r2SCAN+rVV10 gives the band of the bend of OH bonded to Si (mixed with the rock of CH3 bonded to N; the higher in wavenumber of 2 such; 2 modes per cell) at the reacting site before the step O-H* + O-Hf(C5H5)(NMe2)2* → (O)2Hf(C5H5)(NMe2)* + HNMe2 (earlier: HfCp(NMe2)3 binds at O-H and loses NMe2 as HNMe2) on amorphous SiO2 with 4.1 OH per nm² (1.5 nm² cell) (remark: one small patch, and a learned potential made the glass) a proportion of the band due to the named motion of 51 %.